First-principles data

When tetragonal GeVZr (space group P4/nmm, No. 129) is calculated with DFT (r2SCAN), the volume is 17.0 Å³ per atom.
We ran r²SCAN+rVV10 on monoclinic AsBiTe3 (space group P2_1/m, No. 11) and found that its volume is 32.8 Å³ per atom.